We ran scalar-relativistic CCSD(T) on a neutral He atom interacting with a neutral Br atom in vacuum (lowest-lying state found, measured from the free-atom dissociation limit) (remark: not checked against measurements) and found that its energy relative to the separated atoms at R = 0.3 Å is 594.5 eV, its energy relative to the separated atoms at R = 0.35 Å is 420.7 eV, its energy relative to the separated atoms at R = 0.4 Å is 310.0 eV, its energy relative to the separated atoms at R = 0.45 Å is 233.7 eV, its energy relative to the separated atoms at R = 0.5 Å is 177.8 eV and its energy relative to the separated atoms at R = 0.6 Å is 104.1 eV.
We ran optB88-vdW//rev-vdW-DF2 on the reaction CH2C(CH2)C(CH2)CH2* → CH2C(CH)C(CH2)CH2* + H* on Ru/Si-terminated CsCl-type RuSi(110) (remark: not checked against measurements) and found that its energy of reaction with all species adsorbed separately is 0.64 eV.